First-principles data

## single Pt adatom on Pt(111) under 3% biaxial tensile strain
transition-state theory on RPBE with PBEsol's prefactor results
remark: not checked against measurements
single-path hopping rate in the most favourable direction at 25 °C: 270000 s⁻¹
single-path hopping rate in the most favourable direction at 100 °C: 6.8e+06 s⁻¹
single-path hopping rate in the most favourable direction at 250 °C: 2.7e+08 s⁻¹
single-path hopping rate in the most favourable direction at 400 °C: 2.1e+09 s⁻¹

## gas-phase reaction Rh[MeC(NMe)2](CO)2 + Cl → Rh(CH3NC(CH2)NCH3)(CO)2 + HCl, Me-amd: N,N'-dimethylacetamidinate
PBE0-D3(BJ)//ωB97X-D3(BJ) results
remark: the same calculation in ωB97M-V missed its lab check on transition metals' reaction enthalpies
ΔH of reaction at 298 K: -35.3 kJ/mol

## a-InGaZnO (In:Ga:Zn = 1:2:1), Zn atom (neighbours O at 1.92, 1.93 and 2.06 Å; H at 1.65 Å; nearest metal Zn at 2.92 Å; 1.65 Å from the defect) at interstitial H (charge -1; as H on metal; nearest metals Zn at 1.6 Å, Ga at 1.8 Å, Ga at 2.6 Å, Ga at 3.2 Å and In at 3.2 Å)
LAK ΔSCF on r²SCAN geometries results
remark: not checked against measurements; a learned potential made the glass; usually not the lowest form at this charge; includes a lasting rearrangement of the glass; without the cell's charged background, about 0.2 eV higher per unit of positive charge
Zn 2p core-level binding energy shift relative to the Zn average in the defect-free film: -0.35 eV

## amorphous HfO2 with 6.7 OH per nm², then modified (OH replaced by F: 6.7 per nm²), recoil ejection of HfF4 from the surface, kick along the outward normal to the group HfF4 as a whole with ligands that it shared with its neighbours, which has 2 Hf-O and 3 F-Hf bonds to the surface and whose Hf lies 1.90 Å below the highest atom, 1.19 nm² cell at 0 K, one trajectory after a recoil of 11.78 eV
r²SCAN molecular dynamics results
remark: may be off, as the trajectory didn't conserve energy well; a learned potential made the glass
magnetic moment summed over the atomic spheres of the HfF4 at 20.04 fs: 0.00 μB
magnetic moment summed over the atomic spheres of the HfF4 at 41.04 fs: 0.00 μB
magnetic moment summed over the atomic spheres of the HfF4 at 65.04 fs: 0.00 μB
magnetic moment summed over the atomic spheres of the HfF4 at 100.96 fs: 0.00 μB
magnetic moment summed over the atomic spheres of the HfF4 at 150.64 fs: 0.00 μB
magnetic moment summed over the atomic spheres of the HfF4 at 220.03 fs: 0.00 μB

## W/o-ZrO2/W stack in short circuit ((001)-oriented Pca2_1 film, (110)-oriented metal), 8 cation planes thick, bcc W strained to fit the film, abrupt single-domain model, polarization counted from cubic fluorite, with 1/2 O removed for each outermost cation at its top interface, polarized away from the top interface
PBEsol with a finer k-mesh on r²SCAN+rVV10 geometries results
remark: not checked against measurements; includes any change in the interface's reconstruction
reduction energy of the stoichiometric interface (relative to O2 at 0 K, uncorrected): 4.15 eV per O removed

## the aqueous cleavage of the Si-C bond of Si(OH)3-CH3 (a cluster model of a low-k organosilicate) by acid hydrolysis with H3O⁺, no further explicit waters, etchant at 1 mol/L, direct path with no adduct
ωB97M-V/SMD//B3LYP-D4 results
remark: this method missed its lab check; a structure keeps a stray imaginary mode; with so few waters the separated reactants lie too high, so the etchant seems too reactive
electronic energy of the reactant complex relative to the isolated reactants: -40.3 kJ/mol

## gas-phase dissociative electron attachment e⁻ + BMe2(SiMe3) → BMe2⁻ + SiMe3
r²SCAN-D4//ωB97X-D3(BJ) results
remark: not checked against measurements
thermochemical threshold at 0 K: 3.46 eV

## antipolar Pbca-ZrO2 with 6.25% of the host cations replaced by silicon and 6.25% by tin, σ = 0, single SQS configuration, Zr28Si2Sn2O64
HSE06 on r²SCAN+rVV10 geometries results
remark: not checked against measurements
calculated bandgap energy (counting any defect levels): 5.06 eV

## an extra Cl atom in amorphous Ta50Si20N30, in one cell, at the most stable site, with nearby atoms Ta 2.54, Ta 2.60, N 2.72, Ta 2.77, Ta 2.87, N 2.88, Ta 2.88, N 2.92 Å away
r2SCAN results
remark: a most stable site has a host atom moved to another place, and a lower one may have been missed; a learned potential made the glass
lowest of the three Cl vibrational frequencies with host atoms fixed: 167 cm-1
frequency of the second-lowest of the three chlorine vibrational modes with the host held fixed: 247 cm-1
highest of the three local vibrational mode (LVM) frequencies of Cl in the frozen host: 281 cm-1

## SiH2N(CH3)2–H bond-breaking step SiH3N(CH3)2* → SiH2N(CH3)2* + H* on Si-terminated TaSi2(10-12) with 7.9 CH3 nm⁻² preadsorbed, cell cross-section 1.53 nm^2
harmonic transition-state theory on r²SCAN+rVV10//rev-vdW-DF2 results
remark: the same calculation in rev-vdW-DF2 missed its lab check on clean surfaces' barriers; the surface itself rearranges; an adsorbed state may be short-lived; it may split as it lands; the layer has a lower arrangement that the search missed; may be too fast, as any rise to the separated fragments isn't counted
decadic logarithm of the forward rate coefficient in s⁻¹ at 200 °C: 0.8
decadic logarithm of the forward rate coefficient in s⁻¹ at 300 °C: 2.3
decadic logarithm of the forward rate coefficient in s⁻¹ at 400 °C: 3.3

## rutile (titanium(IV) oxide), yttrium substituting for titanium (Y_Ti), charge 0, spin 1/2, about C1 symmetry, nucleus: Y with 6 O at 2.15 to 2.20 Å, part of the defect, 3.52 Å from the atom with the most spin
DD-PBE0 on HSE06 geometries results
∫(ρ↑ − ρ↓) dV over the atom's Voronoi cell: 0.000 electrons

## gold dialuminide in Fm-3m, Mg in solid solution, chemical potentials bounded by the elemental phases or spontaneous vacancy formation, competing compounds not considered
optB86b-vdW on r²SCAN geometries results
remark: the same calculation in r2SCAN missed its lab check
Au-rich equilibrium activation enthalpy of diffusion via V_Al, with its most stable site as the zero of energy: 1.98 eV
equilibrium activation energy for diffusion by the Al vacancy mechanism, relative to its most stable site (Al-rich limit): 2.64 eV

## InGaZnO4 (space group R3m) doped with 1.4×10²¹ cm⁻³ Mn on 11.1% of the Zn sites, non-SOC calculation, crystal with distinct Ga and Zn layers, ordered array of charge-neutral dopants, undoped lattice constants from r2SCAN
r2SCAN results
remark: not checked against measurements
conduction band velocity normalized to the undoped band's at the level one electron per dopant would reach (corrected for the dopant array's band folding): 0.99
retained spectral weight (unfolded conduction band, at the level for 1 electron/dopant): 99 %
Mn character of the CB (at E_F for 1 e⁻ per dopant): 0.8 %
contribution of the replaced host atom to the conduction band before doping, at the Fermi level for one electron per dopant: 0.8 %

## diamond cubic Si in Fd-3m, Pt on Si's site next to S on Si's site, charge -1, spin 1/2, about Cs symmetry, nucleus: S with 2 Si at 2.20 Å and 1 Pt at 2.40 Å, part of the defect, 2.4 Å from the atom with the most spin
r²SCAN on HSE06 geometries results
remark: this charge is never the stable one
C_Q(³³S): 19.3 MHz
∫(ρ↑ − ρ↓) dV over the atom's Voronoi cell: 0.017 electrons

## InGaZnO4 quenched into the amorphous state at 3 K ps⁻¹, In atom (bonded to 6 O; 3.01 Å from the defect) at interstitial H (charge +1; as a hydroxyl; nearest metals Zn at 2.3 Å, Zn at 2.4 Å, Zn at 2.5 Å, Ga at 2.6 Å and In at 2.9 Å)
LAK on r²SCAN geometries results
remark: such values missed their lab check, which had only other elements; a learned potential made the glass; includes a lasting rearrangement of the glass
¹¹⁵In NQCC (C_Q): 176 MHz

## Hf0.5Zr0.5O2 in the antipolar orthorhombic phase, space group Pbca (No. 61), epitaxially strained to the (011) plane of the polar phase at +1% biaxial strain, in its own lowest-energy orientation, single Hf16Zr16O64 SQS
LDA results
remark: not checked against measurements
energy difference from the polar Pca2_1 film, E − E_film(Pca2_1): -12.5 meV per formula unit